Computed values

ωB97M-V/SMD//B3LYP-D4 with no outer waters gives [V(OH)(H2O)5]2+ in water (six-coordinate octahedral, total spin 1) a V-OH bond order (Wiberg) of 0.94, a smallest WBI between V and a coordinated water molecule of 0.23 and a WBI_max(V–OH₂) of 0.35.